Computed values

According to DFT-r2SCAN, Zn at an W site in a-W$_{64}$B$_{20}$N$_{16}$ (averaged over sites) (remark: a learned potential made the glass) has a Bader charge of Zn of 0.26 e, a volume of the Bader basin of Zn of 11.2 Å3, a local magnetic moment of Zn of 0 μ_B and a separation of the zinc atom from its closest neighbor of 2.25 Å. At the DFT-r2SCAN level, the Zn$_{\mathrm{Ni}}$ defect in dinickel silicide in #62 (energetically preferred site among the inequivalent ones) shows a Bader charge on Zn of 0.36 e, a magnetic moment on the Zn atom of 0 μ_B, an Ω$_{rel}$ of 4.0 Å3, a d$_{min}$(Zn-Ni) of 2.45 Å and a d$_{min}$(Zn-Si) of 2.48 Å. According to DFT-r2SCAN, Cu on Zn's site in zinc-blende ZnSe in F-43m (charge -1, atom: Zn with 4 Se at 2.42 to 2.47 Å, 4.0 Å from the defect) has a ground-state Bader charge of Zn of 0.79 e and a shift in the QTAIM atomic charge of Zn from its value in the defect-free crystal of -0.01 e. At the DFT-r2SCAN level, the Zn$_{\mathrm{W}}$ defect in tungsten in #223 (energetically preferred site among the inequivalent ones) shows a Bader charge on Zn of -0.25 e, a magnetic moment on the Zn atom of 0 μ_B, an Ω$_{rel}$ of -3.6 Å3 and a d$_{min}$(Zn-W) of 2.80 Å. According to r2SCAN+rVV10, one Zn atom on free-standing monolayer 1H-MoTe2 with O in place of one Te of the upper face (where it lands from below) has a Bader charge of Zn of 0.04 e, an atomic moment of zinc by Hirshfeld analysis of 0.00 μ_B, a total spin moment of the cell of 0.0 μ_B and a shortest Zn–Te interatomic distance of 3.43 Å. According to r2SCAN+rVV10, one Zn atom on free-standing monolayer 1T-TiS2 with one S vacancy in the upper face (where it lands from below) has a Bader charge of Zn of 0.97 e and a shortest Zn–S interatomic distance of 2.21 Å. At the DFT-r2SCAN level, amorphous Ti$_{47}$N$_{33}$O$_{20}$ with one added Zn atom (inserted into the largest voids, then relaxed, average over sites) (remark: a learned potential made the glass) shows a Bader effective charge of Zn at its stable site, positive for electron loss of 0.35 e, a volume of the Bader basin of Zn at its resting site of 13.5 Å3, a magnetic moment of Zn at rest of 0 μ_B and a separation of the zinc atom from its closest neighbor in the relaxed state of 2.02 Å. At the r2SCAN on r2SCAN+rVV10 geometries level, a surface Zn atom (bonded to 4 O; 1.3 Å below the adsorbate-free surface's top heavy atom; Zn-O 1.93 to 2.02 Å) beside reacted SiH4 (split into SiH3 (on O) and H (on Zn)) on hydroxylated wurtzite ZnO(0001), with 5.6 bridging OH per nm² (coverage 0.92 per nm²) (remark: the slab has an unscreened polarization field; other products may be lower) shows a ground-state Bader charge of Zn of 1.30 e and a Bader charge on core-ionised Zn, counting the hole's positive charge of 1.89 e. According to r2SCAN on r2SCAN+rVV10 geometries, a Zn atom (in C2H5Zn; bonded to C, and to 3 Ag of the surface) of the adsorbed product of the step ZnEt2 → ZnEt* + Et* on pristine Ag(111) (adsorbate coverage of 0.87 per nm²) (remark: the product may have lower forms) has a ground-state Bader charge of Zn of 0.54 e, a Bader charge on core-ionised Zn, counting the hole's positive charge of 0.81 e and a ΔN$_{Bader}$ of the adsorbate (core-hole state minus ground state, overestimates charge transfer) of 0.81. At the r2SCAN on r2SCAN+rVV10 geometries level, a Zn atom (bonded to 2 C, and to 2 N of the surface) of intact adsorbed ZnEt2 on bare β-Si3N4(10-10) (coverage 0.76 per nm²) (remark: at best metastable, as a reacted form is lower) shows a ground-state Bader charge of Zn of 0.97 e, a Bader charge on core-ionised Zn, counting the hole's positive charge of 1.52 e and a ΔN$_{Bader}$ of the adsorbate (core-hole state minus ground state, overestimates charge transfer) of 0.26.